Si5Ge4Sn (Imm2), at 2 GPa
functional: hybrid DFT (HSE06)
a: 3.950 Å
b lattice parameter: 3.954 Å
c lattice constant: 28.02 Å
theoretical density: 4.171 g/cm3
average nearest-neighbor distance: 2.402 Å
shortest Ge–neighbor distance in the first coordination shell: 2.395 Å

trigonal CdHgZn4Te6 (P3m1, trigonal)
functional: Stillinger-Weber (force field)
lowest zone-center optical phonon frequency (negative if imaginary): 23.55 cm^-1